Computed values

formula; space group; system; functional; remark; average volume per atom [Å³ per atom]
Sb2 Sc3 Te1; No. 12; Immm order; PBEsol; doubtful: it relaxed to a cell whose proportions differ from the given one's by over 8%; 24.5
RhNiSi3Ge; Cm; -; PBEsol; -; 14.5